[HSE06 (partly with r²SCAN force constants) + T-matrix and Boltzmann transport] alpha-Ga2O3 in R-3c, B on Ga's site, neutral, B relaxed off the site, 1e20 defects/cm³, 300 K, relaxation-time approximation (remark: the same calculation in r2SCAN missed its lab check; the change in the bonds probably reaches beyond the atoms calculated): frequency below which phonons contribute 50% of κL = 2.4 THz, phonon mean free path (MFP) at which cumulative κ reaches 50% of the total = 56 nm
[r²SCAN + T-matrix and Boltzmann transport] GaP, lanthanum on the gallium site, neutral, 1e20 defects/cm³, 300 K, relaxation-time approximation (remark: this method missed its lab check; rough, as an atom is too loosely held to be harmonic): frequency below which phonons contribute 50% of κL = 2.2 THz, phonon mean free path (MFP) at which cumulative κ reaches 50% of the total = 110 nm
[r²SCAN + T-matrix and Boltzmann transport] 3C-CSi, vanadium on the silicon site, charge +1, no free-carrier scattering, 1e20 defects/cm³, 300 K, relaxation-time approximation (remark: this method missed its lab check on dopants that give free carriers; the defect's scattering is probably a little low; may not be converged in the phonon mesh): frequency below which phonons contribute 50% of κL = 3.3 THz, phonon mean free path (MFP) at which cumulative κ reaches 50% of the total = 990 nm
[r²SCAN + T-matrix and Boltzmann transport] AlSb, vacant Al lattice site, charge -3, no free-carrier scattering, 1e20 defects/cm³, 300 K, relaxation-time approximation (remark: this method missed its lab check on dopants that give free carriers; the defect's scattering is probably a little low; the change in the bonds probably reaches beyond the atoms calculated; a lower structure may have been missed; this charge state may not be the stable one): frequency below which phonons contribute 50% of κL = 0.94 THz, phonon mean free path (MFP) at which cumulative κ reaches 50% of the total = 490 nm
[PBEsol (partly with r²SCAN force constants) + T-matrix and Boltzmann transport] AsGa, tantalum on the gallium site, neutral, 2 unpaired electrons, 1e20 defects/cm³, 300 K, relaxation-time approximation (remark: the same calculation in r2SCAN missed its lab check; leaves out scattering by the defect's spin or reorientation; from a small supercell, whose images affect the defect strongly): frequency below which phonons contribute 50% of κL = 1.3 THz, phonon mean free path (MFP) at which cumulative κ reaches 50% of the total = 150 nm
[HSE06 (partly with r²SCAN force constants) + T-matrix and Boltzmann transport] rutile GeO2 in P4_2/mnm, #136, yttrium on the germanium site, charge -1, no free-carrier scattering, 1e20 defects/cm³, 300 K, relaxation-time approximation (remark: the same calculation in r2SCAN missed its lab check on dopants that give free carriers; the defect's scattering is probably a little low): frequency below which phonons contribute 50% of κL = 3.7 THz, phonon mean free path (MFP) at which cumulative κ reaches 50% of the total = 63 nm
[HSE06 (partly with r²SCAN force constants) + T-matrix and Boltzmann transport] GaN, titanium on the gallium site, charge +1, no free-carrier scattering, 1e20 defects/cm³, 300 K, relaxation-time approximation (remark: the same calculation in r2SCAN missed its lab check on dopants that give free carriers; the defect's scattering is probably a little low; from a small supercell, whose images affect the defect strongly): frequency below which phonons contribute 50% of κL = 2.7 THz, phonon mean free path (MFP) at which cumulative κ reaches 50% of the total = 590 nm
[r²SCAN + T-matrix and Boltzmann transport] C in Fd-3m, interstitial Zn, charge -1, 1 unpaired electron, no free-carrier scattering, 1e20 defects/cm³, 300 K, relaxation-time approximation (remark: this method missed its lab check on dopants that give free carriers; leaves out scattering by the defect's spin or reorientation): frequency below which phonons contribute 50% of κL = 5.0 THz, phonon mean free path (MFP) at which cumulative κ reaches 50% of the total = 840 nm
[PBEsol (partly with r²SCAN force constants) + T-matrix and Boltzmann transport] AlN, potassium on the aluminum site, charge -2, no free-carrier scattering, 1e20 defects/cm³, 300 K, relaxation-time approximation (remark: the same calculation in r2SCAN missed its lab check on dopants that give free carriers; the defect's scattering is probably a little low): frequency below which phonons contribute 50% of κL = 4.8 THz, phonon mean free path (MFP) at which cumulative κ reaches 50% of the total = 91 nm
[HSE06 (partly with r²SCAN force constants) + T-matrix and Boltzmann transport] zinc-blende InAs in F-43m, S on As's site, charge +1, no free-carrier scattering, 1e20 defects/cm³, 300 K, relaxation-time approximation (remark: the same calculation in r2SCAN missed its lab check on dopants that give free carriers; the defect's scattering is probably a little low): frequency below which phonons contribute 50% of κL = 1.1 THz, phonon mean free path (MFP) at which cumulative κ reaches 50% of the total = 440 nm
[r²SCAN + T-matrix and Boltzmann transport] α-Al2O3, silver on the aluminum site, charge -2, Ag relaxed off the site, no free-carrier scattering, 1e20 defects/cm³, 300 K, relaxation-time approximation (remark: this method missed its lab check on dopants that give free carriers; the defect's scattering is probably a little low; may not be converged in the phonon mesh): frequency below which phonons contribute 50% of κL = 5.2 THz, phonon mean free path (MFP) at which cumulative κ reaches 50% of the total = 34 nm
[PBEsol (partly with r²SCAN force constants) + T-matrix and Boltzmann transport] zinc-blende InP in F-43m, C on P's site, charge -1, no free-carrier scattering, 1e20 defects/cm³, 300 K, relaxation-time approximation (remark: the same calculation in r2SCAN missed its lab check on dopants that give free carriers; the defect's scattering is probably a little low): frequency below which phonons contribute 50% of κL = 1.3 THz, phonon mean free path (MFP) at which cumulative κ reaches 50% of the total = 590 nm
[PBEsol (partly with r²SCAN force constants) + T-matrix and Boltzmann transport] BN in F-43m, Zr on B's site, charge +1, no free-carrier scattering, 1e20 defects/cm³, 300 K, relaxation-time approximation (remark: the same calculation in r2SCAN missed its lab check on dopants that give free carriers; the defect's scattering is probably a little low; from a small supercell, whose images affect the defect strongly): frequency below which phonons contribute 50% of κL = 12 THz, phonon mean free path (MFP) at which cumulative κ reaches 50% of the total = 74 nm
[HSE06 (partly with r²SCAN force constants) + T-matrix and Boltzmann transport] MgO, vacant O lattice site, neutral, 1e20 defects/cm³, 300 K, relaxation-time approximation (remark: the same calculation in r2SCAN missed its lab check; the change in the bonds probably reaches beyond the atoms calculated; a lower structure may have been missed; this charge state may not be the stable one): frequency below which phonons contribute 50% of κL = 6.2 THz, phonon mean free path (MFP) at which cumulative κ reaches 50% of the total = 41 nm
[r²SCAN + T-matrix and Boltzmann transport] bixbyite In2O3, hafnium on the indium site, C2-symmetric In site, charge +1, no free-carrier scattering, 1e20 defects/cm³, 300 K, relaxation-time approximation (remark: this method missed its lab check on dopants that give free carriers; the defect's scattering is probably a little low): frequency below which phonons contribute 50% of κL = 1.5 THz, phonon mean free path (MFP) at which cumulative κ reaches 50% of the total = 120 nm
[r²SCAN + T-matrix and Boltzmann transport] ZnInGaO4 in R3m, vacancy on O's site, ordered model, (1 Ga + 3 In)-coordinated O site, charge +2, no free-carrier scattering, 1e20 defects/cm³, 300 K, relaxation-time approximation (remark: this method missed its lab check on dopants that give free carriers; the defect's scattering is probably a little low; the real, disordered material conducts heat much less well; a lower structure may have been missed; this charge state may not be the stable one): frequency below which phonons contribute 50% of κL = 1.4 THz, phonon mean free path (MFP) at which cumulative κ reaches 50% of the total = 240 nm
[r²SCAN + T-matrix and Boltzmann transport] zinc-blende GeSi in F-43m, N on Ge's site, ordered model, charge -1, N relaxed off the site, no free-carrier scattering, 1e20 defects/cm³, 300 K, relaxation-time approximation (remark: this method missed its lab check on dopants that give free carriers; the real, disordered material conducts heat much less well; its structure depends on the supercell's size): frequency below which phonons contribute 50% of κL = 1.4 THz, phonon mean free path (MFP) at which cumulative κ reaches 50% of the total = 190 nm
[r²SCAN + T-matrix and Boltzmann transport] monoclinic O2Zr in P2_1/c, #14, nitrogen on the oxygen site, threefold O site, charge -1, no free-carrier scattering, 1e20 defects/cm³, 300 K, relaxation-time approximation (remark: this method missed its lab check on dopants that give free carriers; the defect's scattering is probably a little low; the host's anharmonic force constants fit less well than usual): frequency below which phonons contribute 50% of κL = 2.9 THz, phonon mean free path (MFP) at which cumulative κ reaches 50% of the total = 27 nm
[PBEsol (partly with r²SCAN force constants) + T-matrix and Boltzmann transport] zincblende AsB, fluorine on the arsenic site, charge +1, 1 unpaired electron, F relaxed off the site, no free-carrier scattering, 1e20 defects/cm³, 300 K, relaxation-time approximation (remark: the same calculation in r2SCAN missed its lab check on dopants that give free carriers; leaves out scattering by the defect's spin or reorientation; from a small supercell, whose images affect the defect strongly): frequency below which phonons contribute 50% of κL = 1.6 THz, phonon mean free path (MFP) at which cumulative κ reaches 50% of the total = 840 nm
[PBEsol (partly with r²SCAN force constants) + T-matrix and Boltzmann transport] zinc-blende AlP in F-43m, O on P's site, charge -1, O relaxed off the site, no free-carrier scattering, 1e20 defects/cm³, 300 K, relaxation-time approximation (remark: the same calculation in r2SCAN missed its lab check on dopants that give free carriers; the defect's scattering is probably a little low): frequency below which phonons contribute 50% of κL = 1.9 THz, phonon mean free path (MFP) at which cumulative κ reaches 50% of the total = 370 nm
[PBEsol (partly with r²SCAN force constants) + T-matrix and Boltzmann transport] Si, substitutional tungsten impurity, neutral, 2 unpaired electrons, 1e20 defects/cm³, 300 K, relaxation-time approximation (remark: the same calculation in r2SCAN missed its lab check; leaves out scattering by the defect's spin or reorientation; from a small supercell, whose images affect the defect strongly): frequency below which phonons contribute 50% of κL = 2.6 THz, phonon mean free path (MFP) at which cumulative κ reaches 50% of the total = 98 nm
[r²SCAN + T-matrix and Boltzmann transport] diamond-cubic Ge in Fd-3m, interstitial B, charge +1, no free-carrier scattering, 1e20 defects/cm³, 300 K, relaxation-time approximation (remark: this method missed its lab check on dopants that give free carriers): frequency below which phonons contribute 50% of κL = 1.1 THz, phonon mean free path (MFP) at which cumulative κ reaches 50% of the total = 920 nm
[r²SCAN + T-matrix and Boltzmann transport] AlAs, antimony on the aluminum site, neutral, 1e20 defects/cm³, 300 K, relaxation-time approximation (remark: this method missed its lab check): frequency below which phonons contribute 50% of κL = 2.8 THz, phonon mean free path (MFP) at which cumulative κ reaches 50% of the total = 69 nm